Q: What does r2SCAN+rVV10 and r2SCAN give for Ag3TaSe3S [No. 160]?
A: The effective longitudinal optical phonon frequency is 26 meV.

Q: What does r2SCAN+rVV10 and r2SCAN give for BaSr2Te3 [P-3m1]?
A: The effective longitudinal optical phonon frequency is 19 meV.

Q: What does r2SCAN+rVV10 and r2SCAN give for La3AuSiSe7 [No. 173]?
A: The effective longitudinal optical phonon frequency is 23 meV.

Q: What does r²SCAN give for ordered Mg0.125Zn0.875Se [No. 216]?
A: The effective longitudinal optical phonon frequency is 32 meV.

Q: What does r2SCAN+rVV10 and r2SCAN give for ZnInAsTe [No. 160]?
A: The effective longitudinal optical phonon frequency is 26 meV.

Q: What does r2SCAN+rVV10 and r2SCAN give for BaYS2F [P4/mmm]?
A: The effective longitudinal optical phonon frequency is 26 meV.

Q: What does r²SCAN give for Cu2ZnO4 [No. 141]?
A: The effective longitudinal optical phonon frequency is 49 meV.